Task: estimate the r²SCAN result for a neutral vacancy on the Zn sublattice (site 1 of 2) in ordered Cd0.6Zn0.4S0.2Se0.8 in #8 (30-atom cell, from the pure elements).
Answer: defect formation energy 3.74 eV